DFT results

DFT-LDA predicts that C18H12Br4 (P-1, triclinic) has a hole mass (harmonic mean over directions) of 0.552 m_e.
rSCAN gives LiHg2InSe2S2 (P-4, tetragonal) ((001) plane strained biaxially by +2%) a hole mass (harmonic mean over directions) of 0.361 m_e.
SCAN+rVV10 predicts that BaZrTi2O7 (C2, monoclinic) (remark: doubtful) has a hole mass (harmonic mean over directions) of 2.199 m_e.
AK13 gives GaAlBP3 (Cm, monoclinic) a hole mass (harmonic mean over directions) of 0.347 m_e.